Simulation summary

Task: estimate the r²SCAN+rVV10 result for a (010)-oriented surface of ordered MgTe0.75S0.25 (#31) (terminated by Mg2Te2 over MgS, from the bulk band edges).
Answer: EA 3.22 eV

Task: estimate the r²SCAN result for a (110)-oriented surface of AgCuGa2Se4 (#82) (terminated by Se over CuGa, from the bulk band edges).
Answer: EA 4.75 eV